Computed values

Q: What does PBEsol ΔSCF on r2SCAN+rVV10 geometries give for a C atom (bonded to O and S, and to Si and Ti of the surface) of intact adsorbed COS on clean C54-TiSi₂(001) (coverage 0.64 × 10¹⁴ cm⁻²) (remark: its lab check passed, but had no case like this; the thin slab distorts; the surface is metastable, as it has a lower form; partly dissociated, with a bond stretched by over 18%)?
A: The E_B(C 1s) (E_F = 0, calibrated to one experimental line) is 285.21 eV.